crystal; space group; functional; volume [Å3/atom]
rhombohedral In5P4As; No. 166; GGA-PBEsol; 21
monoclinic RuAg2O2F4; No. 12; SCAN+rVV10; 14